First-principles data

4H-SiC [P6$_3$mc, hexagonal], Sc$_{Si}$–F$_{C}$ pair, 4H polytype, charge +1, spin 1/2, on the hexagonal site of C and the quasi-cubic site of Si, about Cs symmetry, nucleus: Si with 4 C at 1.87 to 1.90 Å, 2.89 Å from the atom with the most spin | r2SCAN on HSE06 geometries | atomic spin population (Voronoi partitioning): 0.028 electrons
monoclinic HfO$_2$ [P2$_1$/c, monoclinic], F$_{O}$–Ba$_{Hf}$ pair, charge 0, spin 1/2, on the O site with 3 Hf at a mean 2.08 Å, about C1 symmetry, nucleus: F with 2 Hf at 2.06 to 2.19 Å and 1 Ba at 2.40 Å, part of the defect, 4.95 Å from the atom with the most spin | DFT-HSE06 (remark: this charge is never the stable one) | atomic spin population (Voronoi partitioning): 0.000 electrons